First-principles data

Formula & Symmetry & Case & Functional & Remark & Result \\
\hline
a-Al$_2$SiO$_5$ & - & reaction Si-O + H2O → Si-OH + H-O of one molecule with one Si-O bond, at one 1.57 Å bond picked for a low transition state, with the attacked Si bonded to 4 O, and the leaving O to 1 Si and 1 Al at an angle of 147° to the bond & r²SCAN+rVV10 & a learned potential made the glass; other bonds change too; the attacked bond doesn't fully break & zero-point correction to the transition-state energy (relative to the free gas and the empty glass) 0.10 eV; zero-point correction to the reaction energy (from the free gas and the empty glass) 0.11 eV \\
amorphous InGaZnO$_4$ & - & O atom (bonded to 4 In; 2.46 Å from the defect) at an O vacancy (charge 0; the missing O was bonded to 3 In and 1 Zn; nearest metals In at 1.3 Å, In at 2.1 Å, Zn at 2.2 Å, In at 2.9 Å and Ga at 3.0 Å) & LAK on r²SCAN geometries & such values missed their lab check; a learned potential made the glass & quadrupole coupling C_Q of ¹⁷O -1.98 MHz \\
InP & F-43m & under a constant hydrostatic tension of 2 GPa, in tension along [100], other stresses relaxed, stress and strain counted from the hydrostatic state & HSE06 on r²SCAN geometries & not checked against measurements & ideal tensile strength (estimated at r2SCAN's peak strain) 19.7 GPa \\
HF attack on Si(OH)$_2$F-H with Si–H cleavage in water & - & 3 further explicit waters, etchant at 1 mol/L, associative path & ωB97M-V/SMD//B3LYP-D4 & this method missed its lab check; the change with temperature is unreliable & Gibbs energy barrier at 80 °C (largest rise from the reactants or any minimum reached first) 81.0 kJ/mol; log10 of the Eyring rate per bond in s⁻¹ (80 °C, 1 mol/L of etchant) 0.9 \\
CC(O)O/Ru(10$\bar{1}$5) & - & - & r²SCAN+rVV10//rev-vdW-DF2 & the same calculation in rev-vdW-DF2 missed its lab check & formation energy (against CH4(g), H2O(g) and H2(g)) 1.94 eV \\
(101)-oriented α-cristobalite SiO$_2$ with 4.9 single surface silanol groups per square nanometer & - & etch step (*O)2HfF2 + H2O(g) → (*O)HfF2(OH) + *OH (H2O breaking the Hf-O back bond; once the site has reacted with 1 HF; Hf in place of the reacting Si atom; the site also has a dative bond to *OH), 1.63 nm² cell & HSE06-D3(BJ)//r²SCAN+rVV10 & not checked against measurements & adsorption energy before reaction (negative if bound) -0.90 eV; reaction energy (from the separated reactants to the product) 0.03 eV \\
the gas-phase dissociative ionization e⁻ + CF3NF2 → CF3⁺ + NF2 + 2 e⁻ & - & parent molecule: pentafluoromethylamine & ωB97M-V//ωB97X-D3(BJ) & - & thermochemical threshold energy at 0 K 11.65 eV \\
monoclinic ZrO$_2$($\bar{1}$11), hydroxylated (4.5 bridging OH per nm²) & - & reaction Ru(tmm)(CO)3 → Ru(tmm)(CO)2* + CO (Ru(tmm)(CO)3 = tricarbonyl(trimethylenemethane)ruthenium) at a full inhibitor layer of acetic acid (bound by AcOH + OH* → C2H3O2* + H2O; 4.5 per nm²), less one molecule per cell,, 1.33 nm² cell, gas at 10 Pa & transition-state theory on HSE06-D3(BJ)//r²SCAN+rVV10 & not checked against measurements; no saddle was found; the products lie above the transition state; with estimated vibrations & log10 of the net rate per site in s⁻¹, ignoring competing reactions (150 °C) -12.2; log10 of the net rate per site in s⁻¹, ignoring competing reactions (250 °C) -9.9; log10 of the net rate per site in s⁻¹, ignoring competing reactions (350 °C) -8.3 \\
gas-phase ion-pair formation e⁻ + c-C3H6 → C3H5⁺ (SMILES [CH]1CC1) (rearranged) + H⁻ + e⁻ & - & parent molecule: cyclopropane & PBE0-D3(BJ)//ωB97X-D3(BJ) & not checked against measurements & thermochemical threshold energy at 0 K 10.91 eV \\
amorphous Si3N4 with 4.3 NH2 and 4.3 NH per nm², carrying the product of N-H* + Ru(C6H6)(chd) → N-Ru(C6H6)(chd·H)* & - & reaction Ru(C6H6)(chd·H)* + H2 → RuH(C6H6)(chd·H)* + H* (with that H on an atom that held the fragment), 1.16 nm² cell & r²SCAN+rVV10 & not checked against measurements; a lower path may exist; its edge-sharing tetrahedra may be unusually reactive; one patch of a glass that a learned potential made; the precursor's own reaction is doubtful; the slab has a lower form & activation barrier (from the adsorbed state) 0.42 eV; transition-state energy (relative to the separated reactants) 0.31 eV; largest barrier from a minimum on the path itself 0.83 eV \\
single W adatom on a 1-ML pseudomorphic Pd overlayer on Mo(110) & - & - & RPBE & not checked against measurements; the adatom is metastable, as it's lower once it enters or rearranges the surface; the added element's arrangement is assumed & hopping diffusion barrier in the easiest direction 0.856 eV; barrier for exchange with a surface atom 0.357 eV \\
Si(100)-(2×1), with one H on each dimer atom & - & etch step (*Si)SiF3 + HF(g) + HF(g) → *SiH + HF(g) + SiF4(g) (HF breaking the last Si-Si back bond, with a second HF as the proton's relay; once the site has reacted with 2 HF), 1.18 nm² cell & HSE06-D3(BJ)//r²SCAN+rVV10 & r2SCAN+rVV10 missed its lab check on barriers & activation barrier (from the adsorbed state) 1.82 eV; transition-state energy (relative to the separated reactants) 1.20 eV; reverse barrier (from an intermediate) 2.97 eV \\
an O dangling bond (backed by one Si) with added H near the interface of SiO2 on Si(001) (model 2) & - & 3.8 Å into the amorphous SiO2 from interface 2 & HISS & one site in one model; shallow levels aren't counted; a lower structure may be missing & stable charge across the gap of Si 0.00 e \\
polar orthorhombic (Pca21) Hf0.5Zr0.5O2 with Al on 6.25% of the cation sites, Ge on 3.12% of the cation sites and compensating vacancies on 1.56% of the O sites & - & stress-free, one quasi-random Zr15Hf14Al2GeO63 cell, single domain, axis 1 the long one and 3 along the polarization as counted from fluorite & HSE06 & not checked against measurements; the polar phase is strongly distorted & elastic constant C44 74 GPa; elastic constant C55 36 GPa; elastic constant C66 87 GPa \\
polar orthorhombic Hf$_{0.5}$Zr$_{0.5}$O$_2$ (space group 29) with a cation-site Ce fraction of 9.38% & - & stress-free, one quasi-random Zr15Hf14Ce3O64 cell, single domain, axis 1 the long one and 3 along the polarization as counted from fluorite & PBEsol & not checked against measurements & piezoelectric constant e33 -1.53 C/m²; piezoelectric constant e31 -1.40 C/m²; piezoelectric constant e32 -1.49 C/m²; piezoelectric constant e15 -0.18 C/m²; piezoelectric constant e24 0.73 C/m² \\
TiSi2 & Fddd & Pt on Ti's site at the stacking fault on (001), with a shift of 1/4[110], axes b < a < c & r2SCAN & not checked against measurements & segregation energy (on the site nearest the fault plane, negative if bound) -0.275 eV \\
amorphous Al$_2$O$_3$ surface with an OH density of 7.2 nm⁻² & - & tetrakis(dimethylamido)hafnium adsorbed on a full inhibitor layer of ethanol (bound by EtOH + OH* → C2H5O* + H2O; 5.4 per nm²), less one molecule per cell,, 1.11 nm² cell & HSE06-D3(BJ)//r²SCAN+rVV10 & not checked against measurements; one patch of a glass that a learned potential made; the slab has a lower form & molecular adsorption energy (negative if bound) -0.94 eV \\
clean Cu(111) & - & Mo atom (in ClMoO2; bonded to 2 O and Cl, and to Cu of the surface) of the adsorbed product of the step MoO2Cl2 → MoO2Cl* + Cl*, coverage 1.14 per nm² & PBEsol ΔSCF on r²SCAN+rVV10 geometries & not checked against measurements; the product may have lower forms; less sure for a transition metal in a compound & core-level Mo 3d5/2 binding-energy shift (relative to Mo bonded to 2 O and 2 Cl in gaseous MoO2Cl2, after adding the adsorbate-free surface's work function) -4.85 eV \\
F replacing O in the W(110) / a-HfO$_2$ / W(110) stack with 6.2 O atoms per nm² in excess & - & 1.6 Å from the electrode's outer plane at interface 1, at a site bonded to 1 Hf + 2 W, 8.8×10¹³ per cm² & r2SCAN & one site in one model; not checked against measurements & formation energy at the electrode's Fermi level (against F2 molecules and O2 molecules) 0.58 eV \\
additional cobalt atom in the amorphous Si$_2$N$_2$O matrix & - & charge 0, mean over cells' lowest sites & DD-PBE0 on r²SCAN geometries & not checked against measurements; a learned potential made the glass; the guest binds to a flaw of the glass in some cells; the glass settled further in some cells; this method may prefer other sites & solution energy (against a free Co atom) -1.88 eV \\
extra S atom on the Se side of free-standing Janus monolayer WSSe in the 2H phase & - & - & HSE06 & the same atoms are lower as another defect; such sites, shapes and spins missed their lab check & net spin moment (charge 0) 0.0 μB; net spin moment (charge -1) 1 μB \\
gaseous CF3CH2CHF2 & - & name: 1,1,1,3,3-pentafluoropropane & binary-encounter-Bethe (BEB) theory on Hartree-Fock orbitals with an ωB97M-V threshold & not checked against measurements; its ionization threshold is unsure & total electron-impact ionization cross section at 200 eV 9.00 Å²; total electron-impact ionization cross section at 500 eV 5.99 Å²; total electron-impact ionization cross section at 1000 eV 3.82 Å² \\
gaseous ZrBr3⁺ & - & singlet, cation of: zirconium tribromide & ωB97X-D3(BJ) & - & Hirshfeld charge on the Zr atom 0.90 e; Hirshfeld charge on each Br atom 0.03 e \\
gaseous GeF4(PH3) & - & - & PBE0-D3(BJ) & - & dipole moment 4.95 D; HOMO energy -9.11 eV; computed HOMO-LUMO gap 7.58 eV; zero-point energy 94.7 kJ/mol; standard entropy at 298 K 392 J/(mol K); harmonic wavenumber of the strongest infrared band 750 cm-1 \\
Si at the coincidence interface of Ru(0001) with bcc Ta(110) & - & one solute atom per 0.76 nm², matched at 6:5 surface cells, rotated by 19.5°, Ta strained by 0.2% and -1.8% & r2SCAN & not checked against measurements; an idealized interface, with no sites tried inside the Ta; the conductor would break within itself first & free-surface segregation energy from a substitutional site in bulk Ru (negative if bound) (solute on the Ru fracture surface) -1.17 eV \\
Si dangling bond bonded to two Si atoms and one O atom near the SiO$_2$/strained Si$_{0.75}$Ge$_{0.25}$(001) interface, Si$_{0.75}$Ge$_{0.25}$ at the in-plane lattice constant of Si & - & 0.8 Å into the Si0.75Ge0.25 from interface 2 & HSE06 & one site in one model; this method missed its lab check & isotropic Si-29 hyperfine coupling of the atom with the most spin (charge state 0) -474.5 MHz \\
yttrium-doped wurtzite Al$_{0.75}$Sc$_{0.25}$N (8.33% of cation sites) & - & (0001) film at -3% biaxial strain, one quasi-random Al32Sc12Y4N48 cell & r²SCAN+rVV10 & - & mean Born effective charge of N (perpendicular to c) -2.78 e; mean Born effective charge of N (along c) -2.88 e \\
C$_2$H$_4$ adsorbed on the Al/Co-terminated CoAl(110) surface & - & - & rev-vdW-DF2 & this method missed its lab check & adsorption energy (negative if bound) -1.40 eV; formation energy (against CH4(g) and H2(g)) 0.96 eV \\
amorphous mixed oxide of indium, gallium and zinc in the atomic proportions 4:1:1 & - & Zn atom (neighbours O at 1.90, 1.96, 2.02 and 2.08 Å; nearest metal Ga at 2.93 Å; 3.48 Å from the defect) at interstitial H (charge +1; as a hydroxyl; nearest metals Zn at 2.3 Å, In at 2.6 Å, Ga at 2.7 Å, In at 2.7 Å and In at 2.9 Å) & HSE06 ΔSCF on r²SCAN geometries & not checked against measurements; a learned potential made the glass; includes a lasting rearrangement of the glass; without the cell's charged background, about 0.2 eV higher per unit of positive charge & core-level Zn 2p binding-energy shift (relative to its element's mean in the defect-free film) 0.35 eV \\
4H-carborundum & - & pair made of a C-on-Si antisite defect and a C interstitial, 4H polytype, charge +2, on the Si site with 4 C at 1.88 to 1.89 Å & r2SCAN & such values missed their lab check & initial-state C 1s binding-energy shift from the perfect crystal (mean over 2 atoms 0.7 Å from the defect's centre) 4.24 eV; initial-state C 1s binding-energy shift from the perfect crystal (mean over 4 atoms 1.8 Å from the defect's centre) 2.13 eV; initial-state C 1s binding-energy shift from the perfect crystal (one atom 3.2 Å from the defect's centre) 0.76 eV; initial-state C 1s binding-energy shift from the perfect crystal (one atom 3.7 Å from the defect's centre) 0.62 eV \\
the gas-phase ion-pair formation e⁻ + PtI3 → PtI2⁺ + I⁻ + e⁻ & - & - & B2GP-PLYP-D3(BJ)//ωB97X-D3(BJ) & not checked against measurements & thermochemical threshold energy at 0 K 7.77 eV \\
amorphous mixed oxide of indium, gallium and zinc in the atomic proportions 1:1:4 & - & Zn atom (bonded to 4 O at 1.90 to 2.06 Å) (the higher in coupling of 2 such), defect-free, quenched sample 2 & HSE06 on r²SCAN geometries & such values missed their lab check; a learned potential made the glass & quadrupole coupling C_Q of ⁶⁷Zn 19.7 MHz \\